DFT results

Task: estimate the r²SCAN result for the (130) surface of Ti3CSe in Cmcm.
Answer: WF 3.6 eV

Q: What does r²SCAN give for the rhodium titanium germanide Rh2TiGe in I4/mmm?
A: The rms group velocity of electrons at the Fermi energy is 3.99 10⁵ m/s, the ħω_p,a is 1.93 eV, the plasma frequency for light polarized along b is 1.93 eV and the ħω_p,c is 4.28 eV.

Q: What does PBEsol give for Tb5Ga2Bi2 intermetallic in Cmce?
A: The volume per atom is 27 A^3/atom.

Q: What does r²SCAN give for CdLaAsO in P4/nmm?
A: The magnetic moment is 0.0 Bohr magnetons per atom.

Q: What does HSE06 give for Al2GaNa4Ge3O12Br in Cc?
A: The theoretical Eg^dir is 5.27 eV.

Task: estimate the r²SCAN+rVV10 result for AlPSe2S2 in P222.
Answer: volume per atom 27 A^3/atom

Task: estimate the r²SCAN+rVV10 result for SrSCl in Cmce.
Answer: formation enthalpy -2.2 eV/atom

Task: estimate the PBEsol result for ThScSn in I4/mmm.
Answer: volumetric mass density 8.14 g/cc, formation energy ΔEcp relative to the most competing phases 58 meV atom⁻¹ and total DOS at the Fermi energy 1.53 per eV per atom

Q: What does r²SCAN give for the hafnium zirconium oxide Hf3ZrO in C2/c?
A: The G is 80 GPa and the Young's modulus (Y) is 202 GPa.

Q: What does r²SCAN give for the (100) surface of barium zinc oxide Ba4ZnO in Cmcm?
A: The γ_surf is 0.3 J/m².

Q: What does strained cells' stresses (r²SCAN) give for ordered Ga0.2Al0.8Sb in Imm2?
A: The longitudinal modulus M passed to AMSET is 99 GPa.

Q: What does phonons at Γ and the response to a field (r²SCAN) give for Ca3Ti2O7 in Cmc21?
A: The low-frequency dielectric constant used as input to AMSET is 72.0 and the effective energy of the polar optical phonons is 84 meV.

Q: What does r²SCAN give for the niobium iron antimonide NbFeSb in F-43m?
A: The volume per atom is 17 A^3/atom.

Task: estimate the Meep, on r²SCAN result for CaPd2Au3 intermetallic in Cmmm.
Answer: wire-grid polarisation extinction ratio for 193 nm light 14.2 dB and wire-grid polarizer transmittance at 193 nm 25 %

Task: estimate the AMSET without the carriers' screening of phonons (r²SCAN's bands fitted to HSE06's, with spin-orbit coupling) result for the barium zinc arsenide Ba2ZnAs2 in Ibam.
Answer: electron mobility at 600 K (AMSET) 13 cm²/(V s), AMSET power factor at 600 K and optimal electron doping 11.9 μW/(cm K²), S (AMSET, ne = 10¹⁹ cm⁻³, T = 600 K) -345 uV/K, peak n-type ZT at 600 K with an assumed lattice thermal conductivity 0.29, AMSET-calculated n-type mobility at 600 K along the axis with the second-highest mobility 13 cm²/(V s) and inverse electron lifetime due to polar phonons in the impurity-free crystal at 600 K 218.4 per ps

Task: estimate the r²SCAN result for La2C3N6 in R-3c (temperature: 300).
Answer: c-axis phonon thermal conductivity κph at T = 300 K (Boltzmann transport equation, r²SCAN meta-GGA) 2.10 W/m-K